compound  space group  case  theory  remark  result
GaN(0001) with 0.75 ML OH and 0.25 ML H2O together capping every top Ga atom  -  surface O atom (bonded to H, and to Si of the adsorbate; accepting 2 H bonds from O, donating an H bond to O; 1.4 Å above the adsorbate-free surface's top heavy atom) beside reacted SiMe3Cl (split into C3H10OSi (with OH from the slab, with no bond to the surface) and Cl (on Ga)), areal coverage of 0.95 per square nanometer  PBEsol ΔSCF on r²SCAN+rVV10 geometries  its lab check passed, but had no case like this; the slab has an unscreened polarization field; the surface is metastable, as it has a lower form; the slab's own field lowers the top's lines by roughly 0.2 eV against the substrate's; other products may be lower  core-level O 1s binding energy (from the vacuum level of the adsorbate-free surface, calibrated to one measured line) 536.59 eV
gaseous Mo(PF3)5  -  name: pentakis(trifluorophosphine)molybdenum  binary-encounter-Bethe (BEB) theory on G0W0 levels//ωB97X-D3(BJ)  not checked against measurements  peak total electron-impact ionization cross section 34.8 Å²; electron energy at the peak of the ionization cross section 104 eV
clean (110) facet of rutile-structured TiO2  -  etch step SF6(g) → F (on 1 Ti) + SF5 (on 1 O) (SF6 breaking its S-F bond), cell area 1.15 nm²  HSE06-D3(BJ)//r²SCAN+rVV10  not checked against measurements; its electronic state is in doubt; sensitive to the slab's thickness; the saddle may be that of another motion  activation barrier (from the adsorbed state) 2.83 eV; transition-state energy (relative to the separated reactants) 2.40 eV; reverse barrier 4.02 eV; overall barrier (largest rise from any state to a later one) 2.83 eV
amorphous Ga-Zn oxide (Ga:Zn = 1:5)  -  Zn atom (with a share of the trapped electrons; neighbours O at 2.02, 2.02 and 2.07 Å; nearest metal Ga at 2.44 Å; 1.59 Å from the defect) at an O vacancy (charge 0; the missing O was bonded to 1 Ga and 3 Zn; nearest metals Ga at 1.5 Å, Zn at 1.6 Å, Zn at 2.7 Å, Zn at 2.8 Å and Zn at 3.1 Å)  r²SCAN ΔSCF  not checked against measurements; a learned potential made the glass  core-level Zn 2p binding-energy shift (relative to its element's mean in the defect-free film) -0.39 eV
interstitial H near the pseudomorphic In0.5Ga0.5As/InP(001) interface  -  8.9 Å from interface 1 on the In0.5Ga0.5As side, binds 1 As when charged +1 and 1 Ga when charged -1  TASK  one site in one model; shallow levels aren't counted  stable charge with the Fermi level at the VBM of In0.5Ga0.5As 1 e; stable charge with the Fermi level at the CBM of In0.5Ga0.5As -1 e
reaction Ru(PhEt)(chd)(g) + 37/2 O2(g) → Ru(s) + 14 CO2(g) + 9 H2O(g)  -  PhEt: ethylbenzene, chd: 1,3-cyclohexadiene  CCSD(T) with measured sublimation enthalpies  -  reaction enthalpy at 298 K -81.24 eV
monoclinic HfO2  -  P_O center, threefold-coordinated O site, -1 charge state, off-center P, free-carrier scattering neglected, defect concentration 1×10²⁰ cm⁻³, directionally averaged  HSE06 (partly with r²SCAN force constants) + T-matrix and Boltzmann transport  the same calculation in r2SCAN missed its lab check on dopants that give free carriers; the defect's scattering is probably a little low; the host's anharmonic force constants fit less well than usual  lattice thermal conductivity at 300 K (with only the defect's force-constant change) 10.1 W/(m K)
amorphous mixed oxide of indium, gallium and zinc in the atomic proportions 5:1:3  -  O atom (bonded to 1 Ga and 3 Zn; 2.87 Å from the defect) at interstitial H (charge +1; as a hydroxyl; nearest metals Zn at 2.3 Å, Zn at 2.4 Å, Zn at 2.6 Å, In at 2.8 Å and Zn at 3.0 Å)  LAK on r²SCAN geometries  such values missed their lab check; a learned potential made the glass  quadrupole coupling C_Q of ¹⁷O -1.63 MHz
MeOH adsorbed on bare tetragonal SrTiO3(001), TiO2-ended  -  molecular adsorbate, areal density 0.83 nm⁻²  r²SCAN+rVV10  the real surface's reconstruction is left out  shortest bond from adsorbate O to surface Ti 2.16 Å; largest change in C-O bond length on adsorption 0.022 Å; largest change in O-H bond length on adsorption 0.009 Å; largest change in C-H bond length on adsorption -0.005 Å
α-Al2O3  R-3c, No. 167  Mg_Al-Zn_Al complex, charge 0, spin 1, about C1 symmetry, nucleus: O with 3 Al at 1.85 to 1.98 Å and 1 Zn at 1.93 Å, 2.89 Å from the atom with the most spin  HSE06 hybrid DFT  -  principal ¹⁷O hyperfine value (smallest in size) 1.66 MHz; principal ¹⁷O hyperfine value (middle in size) 3.19 MHz; principal ¹⁷O hyperfine value (largest in size) -38.5 MHz; core-polarization part of the isotropic ¹⁷O hyperfine coupling 11.8 MHz
amorphous mixed oxide of indium, gallium and zinc in the atomic proportions 3:2:1  -  O atom (bonded to 2 In and 2 Ga at 1.94 to 2.27 Å), defect-free quenched configuration #4  r²SCAN with semicore states  such values missed their lab check; a learned potential made the glass  quadrupole coupling C_Q of ¹⁷O 1.86 MHz
cubic Y2O3  Ia-3  Zn on Y's site, on the Y site with 6 O neighbours at a mean 2.28 Å, net spin 0 μB at charge -1 and 1 μB at charge -2  HSE06 hybrid DFT  it has rearranged away from the named sites; one charge is never the lowest (negative U)  mass-weighted displacement ΔQ between the charge states (-1/-2) 5.97 amu^½ Å; largest displacement of an atom between the charge states (-1/-2) 0.68 Å
bulk solid InF3  R-3c  etch reaction InF3(s) + 3 iPrOH(g) → In(OiPr)3(g) + 3 HF(g)  HSE06-D3(BJ)//r²SCAN+rVV10  only r2SCAN+rVV10 has a lab check's verdict  overall reaction energy per atom removed 4.07 eV
amorphous mixed oxide of indium, gallium and zinc in the atomic proportions 10:1:1  -  In atom (with a share of the trapped electrons; neighbours O at 2.15, 2.16, 2.17 and 2.39 Å; nearest metal In at 2.96 Å; 2.18 Å from the defect) at an O vacancy holding one H (charge -1; as H on metal; the missing O was bonded to 3 In; nearest metals In at 1.8 Å, In at 2.2 Å, In at 2.2 Å, In at 2.9 Å and In at 3.6 Å)  HSE06 on r²SCAN geometries  such values missed their lab check, which had only other elements; a learned potential made the glass; it may ionize in a larger cell; metals trap two of the electrons, and in HSE06 such forms are almost never as stable as charge +1; the sign means little, as η is near 1  quadrupole coupling C_Q of ¹¹⁵In -186 MHz; field-gradient asymmetry η 0.87
rutile-phase TiO2 containing 2 Nd in place of Ti and 1 vacant O site per 12 formula units  -  most stable configuration found, cell and ions fully relaxed, P1 symmetry, ideal rutile axes (a ≤ b)  DFT-LDA  the same calculation in r2SCAN+rVV10 missed its lab check; the rutile cell is partly reconstructed; the rutile cell can't hold a distortion that may lower it; the cell is polar, so this may be a frozen ferroelectric's response; undoped rutile TiO2 comes out much too soft  soft-mode frequency along b 211 cm-1
one Pb atom on substrate-free monolayer 1H-MoTe2 with an isolated O_Te point defect in the top Te sublayer  -  -  r²SCAN+rVV10  this method missed its lab check; the saddle is unconfirmed  energy relative to the free atom (at the transition state for passing through) 1.48 eV; energy relative to bulk Pb (at the transition state for passing through) 4.58 eV; energy relative to an adatom on the pristine sheet (at the transition state for passing through) 2.61 eV
near-interface Ge dangling bond (back bonds: 2 Ge, 1 O) in Al2O3 on Ge(001)  -  0.3 Å into the Ge from interface 2, the lower (001) face of Ge against Al2O3, total charge 0, reaction: Ge-H → H in one of that atom's back bonds  HISS  one path at one site in one model; the bonds that change differ from those named; the products have a lower arrangement; not checked against measurements  reverse barrier 0.45 eV; reaction energy (final less initial state) 0.90 eV
monoclinic yttrium aluminum nitride YAl3N4  Cm, No. 8  Re_Al center, ordered alloy, Wyckoff position 2a, coordinated by 4 N at an average distance of 1.96 Å  r2SCAN meta-GGA  -  distance from the Re atom to its nearest neighbour, N (charge +1) 1.95 Å; displacement of the Re atom from the lattice site (charge +1) 0.21 Å; distance from the Re atom to its nearest neighbour, N (charge 0) 1.95 Å; displacement of the Re atom from the lattice site (charge 0) 0.53 Å; distance from the Re atom to its nearest neighbour, N (charge -1) 1.96 Å; displacement of the Re atom from the lattice site (charge -1) 0.64 Å
wurtzite AlN  P63mc, No. 186  V_Al-V_N complex, overall spin moment 0 μB when the defect charge is +2, 1 μB when it is +1  r2SCAN meta-GGA  the spin is unsure; may be a broken-symmetry spin state; such values missed their lab check  emission width at 0 K (electron capture at charge +2) 0.44 eV
additional germanium atom in an amorphous Si-rich SiN:H matrix with 13 atomic percent hydrogen  -  in charge state 0, mean value across supercells  r2SCAN meta-GGA  not checked against measurements; the glass is a bond-switching model  barrier to migrate 10 Å from its lowest site 3.45 eV
MgAl2O4 spinel  Fd-3m  Re on Al's site  HSE06 hybrid DFT  -  highest stable charge 3 e
α-quartz GeO2  -  Hf_Ge-V_Ge complex, charge -1, spin 1/2, about C1 symmetry, nucleus: Hf with 6 O at 1.97 to 2.57 Å, part of the defect, 2.57 Å from the atom with the most spin  r²SCAN on HSE06 geometries  -  net spin on the atom (in its Voronoi cell) -0.004 electrons
an O vacancy with added 2 H near the interface of Al2O3 on GaN(0001)  -  1.1 Å into the amorphous Al2O3 from interface 1, the Ga face, (0001), of GaN against Al2O3  r2SCAN meta-GGA  one site in one model; one charge is only metastable; the passivant doesn't stay bonded at the defect; the same calculation in HSE06 missed its lab check  transition level above valence band of GaN (+3/+2) -0.71 eV
4H-CSi  -  complex formed by gallium incorporated on the silicon sublattice and vanadium incorporated on the silicon sublattice, 4H phase, S = 1/2 center at the Si h site and Si k site, net charge -1 e, local symmetry close to Cs  HSE06 hybrid DFT  -  net spin on all the C atoms -0.08 electrons; net spin on all the Ga atoms 0.00 electrons; net spin on all the Si atoms 0.06 electrons; net spin on all the V atoms 1.02 electrons